LiF (Fm-3m) (in tension along [100], other stresses relaxed) was studied in r2SCAN, where its lowest phonon frequency (over a small supercell's wavevectors without the translations, negative if imaginary, at 5% tensile strain) equals 4.97 THz and its lowest phonon frequency (over a small supercell's wavevectors without the translations, negative if imaginary, at 7.5% tensile strain) equals 2.54 THz.
tantalum nitride (P-62m) (ε-phase structure, in tension along [0001], other stresses relaxed) was studied in r2SCAN, where its lowest phonon frequency (over a small supercell's wavevectors without the translations, negative if imaginary, at 17.5% tensile strain) equals 1.70 THz.
indium nitride (P63mc) (wurtzite structure, in shear on (0001) along [2-1-10], other stresses relaxed) was studied in r2SCAN, where its lowest phonon frequency (over a small supercell's wavevectors without the translations, negative if imaginary, at 24.5% shear strain) equals 1.37 THz.
Within r2SCAN, BAs (F-43m) (in tension along [211], other stresses relaxed) is found to have a lowest phonon frequency (over a small supercell's wavevectors without the translations, negative if imaginary, at 15% tensile strain) of 4.21 THz.